BaCoLaO6Ru (#82); DFT-PBEsol; average volume per atom: 12.2 Å³ per atom